Computed values

- Nb4WSi3 [I4/mcm], (101) surface: r2SCAN meta-GGA work function 4.05 eV